First-principles data

SCAN predicts that sphalerite ZnTe has a computed bandgap of 1.62 eV. Measurements on it find a band gap of 2.25 eV (zinc blende).